First-principles data

Compound & Symmetry & Case & Method & Remark & Result & measured \\
\hline
tetragonal Cs$_{4}$RbCuO$_{2}$Se & #123 & - & HSE06 hybrid DFT & doubtful & hole mass (harmonic mean over directions) 1.889 m_e & - \\
tetragonal MgLa$_{2}$InN & #123 & - & GGA-PBEsol & - & density of states within about 0.2 eV of the Fermi level 0.377 states/eV per atom; shear modulus (Hill average) 44.77 GPa; Young's modulus (Hill average) 111.4 GPa; elastic constant C11 153.6 GPa; elastic constant C12 25.20 GPa; elastic constant C13 52.42 GPa & - \\
orthorhombic SrScAgSe$_{3}$ & #63 & - & HSE06 hybrid DFT & - & calculated smallest direct gap 2.013 eV & - \\
monoclinic InSe & #12 & uniaxially strained by -4.5% along [001] & HSE06+D3 & - & calculated band gap 1.8 eV & unstrained InSe (phase not stated): band gap 1.2 eV (direct, bulk) \\